Calculated properties

| compound | system | method | vanadium–nitrogen distance [Å] | center–ligand internuclear distance R(V–Br) [Å] | angle subtended at V by two Br atoms [°] | θ(Br–V–N) [°] |
|---|---|---|---|---|---|---|
| gaseous V(NtBu)Br3 | name: tribromo(tert-butylimido)vanadium | ωB97X-D3(BJ) | 1.566 | 2.296 | 113 | 105 |